Compound & Symmetry & Theory & Incompressibility [GPa] \\
\hline
YAu3P & P4mm & PET-OMat-S (machine-learned potential) & 85 \\